Simulation summary

Mg2SiGeBi4 in I-4, on the lattice of Mg2SiGeSb4 by DFT-PBEsol -> softest optical mode frequency at q = 0 (negative if unstable) -27.07 cm-1
tetragonal CuMg$_{2}$Sc$_{2}$ in I4/mmm, -1% axial strain in the [100] direction by SevenNet-0 (machine-learned potential) -> softest optical mode frequency at q = 0 (negative if unstable) 94.65 cm-1